Calculations on the reaction RuCpEt(CO)2 → RuC9H10O2* (in which the surface's Si-N bond parts; RuCpEt(CO)2 = dicarbonyl(cyclopentadienyl)(ethyl)ruthenium) at a full inhibitor layer of acetic acid (bound by AcOH + NH2* → C2H3O2* + NH3; 4.3 per nm²) on amorphous Si3N4 with 4.3 NH2 and 4.3 NH per nm² (1.16 nm² cell) with r2SCAN+rVV10 (remark: one patch of a glass that a learned potential made; the slab has a lower form) yield a transition-state O–Si distance (reacting atoms) of 2.29 angstrom, a transition-state C–N distance (reacting atoms) of 1.53 angstrom and a transition-state Si–N distance (reacting atoms) of 1.91 angstrom.